Ta5Cu4Ge4 [P-1, No. 2], neutral tantalum-on-copper antisite defect, simulation box of 26 atoms by HSE06 -> density of states within about 0.4 eV of the Fermi energy 0.277 states/eV per atom
Hf2CoSb [P21/m, No. 11] by PBEsol -> density of states within about 0.4 eV of the Fermi energy 0.697 states/eV per atom
TiPdGe [P-62m, No. 189], niobium atom occupying a palladium lattice site, Nb doping level: 5.56% by TASK -> density of states within about 0.4 eV of the Fermi energy 0.507 states/eV per atom
Zr2V3Al [R-3m, No. 166], molybdenum atom occupying a zirconium lattice site, Mo doping level: 12.5% by r2SCAN -> density of states within about 0.4 eV of the Fermi energy 1.346 states/eV per atom
A15 Cr3Ir by LDA -> density of states within about 0.4 eV of the Fermi energy 1.396 states/eV per atom
uranium oxide telluride (UOTe) [P4/nmm, No. 129] by PBEsol (remark: doubtful) -> density of states within about 0.4 eV of the Fermi energy 1.692 states/eV per atom, spin polarisation of the electronic states near the Fermi level 91.85 %
LaRhPdSbAs [P4/nmm], neutral C interstitial, 30-atom cell by rev-vdW-DF2 -> density of states within about 0.4 eV of the Fermi energy 0.440 states/eV per atom
Co2Pd3Ni [Cm, No. 8], zinc atom occupying a nickel lattice site, 1 out of 6 by HSE06 -> density of states within about 0.4 eV of the Fermi energy 0.334 states/eV per atom, spin polarisation of the electronic states near the Fermi level -28.69 %
ZrTi3V6Ir2 [R3m, No. 160] by PBEsol -> density of states within about 0.4 eV of the Fermi energy 0.794 states/eV per atom, Hill shear modulus 77.78 GPa, aggregate Young's modulus Y (VRH) 206.3 GPa, highest zone-center phonon frequency of the computed cell 393.6 cm^-1, E_mix (ref. Zr2V3Ir and Ti2V3Ir, both R-3m) 6.489 meV/atom, Hill-averaged Poisson ratio 0.327
AgCu2 [Fd-3m, No. 227], indium atom occupying a silver lattice site, 1 out of 8 by r2SCAN -> density of states within about 0.4 eV of the Fermi energy 0.313 states/eV per atom
InAl5N5P [Cm, No. 8], neutral vacancy on the nitrogen sublattice (site 2 of 5), simulation box of 36 atoms by PBEsol -> density of states within about 0.4 eV of the Fermi energy 0.104 states/eV per atom
Hf6NiSe2 [P31m, No. 157] by r2SCAN -> density of states within about 0.4 eV of the Fermi energy 0.547 states/eV per atom